DFT results

| Crystal | System | Functional | Remark | Result |
|---|---|---|---|---|
| hydroxylated α-quartz SiO<sub>2</sub>(0001) with 9.7 geminal silanols per nm² | etch step (*O)2SiF(OH) + HCl(g) → (*O)SiClF(OH) + *OH (HCl breaking the Si-O back bond), 1.44 nm² cell | HSE06-D3(BJ)//r2SCAN+rVV10 | r2SCAN+rVV10 missed its lab check on barriers; a higher saddle may lie on the way; the saddle covers only part of the step | activation energy from the adsorbed state 1.74 eV; saddle-point energy relative to the separated reactants 1.44 eV; transition-state energy relative to the final state, E<sub>TS</sub> − E<sub>FS</sub> 0.65 eV; overall energy barrier (largest energy rise from any state to any later state) 1.74 eV |
| chlorine-covered silicon (001)-2×1 surface with its in-plane lattice parameter changed by −1.5% | reaction SiH4(g) + Cl* → H* + SiH3Cl(g) (exchange with a surface group; the two bonds swap partners) at a surface Si atom, 2.29 nm² cell | r2SCAN+rVV10 | not checked against measurements | activation energy from the adsorbed state 1.62 eV; ΔE<sub>TS</sub> with reactants at infinite separation as reference 1.49 eV; energy barrier of the reverse surface reaction, from adsorbed products 1.32 eV |